compound  space group  system  theory  remark  result
delafossite silver aluminate  R-3m, no. 166  Ge_Ag defect, x_Ge = 14.3%  r2SCAN meta-GGA  -  total spin magnetic moment of the cell 0.999 μB; largest single-site spin moment (m_max) 0.248 μB
monoclinic MgAgF4  P21/c, no. 14  neutral V_Mg defect, 24-site supercell, all Δμ = 0 relative to the elemental phases  r2SCAN meta-GGA  -  E_f 10.31 eV
LaB7C  P-6m2  -  r2SCAN meta-GGA  -  formation energy 0.34 eV/atom
(010) monoclinic SrBiO2Br surface  P21/m, no. 11  6.4 Å slab  r2SCAN meta-GGA  doubtful: the cell's symmetry or starting geometry may have kept it from a lower structure  surface energy γ 0.54 J m⁻²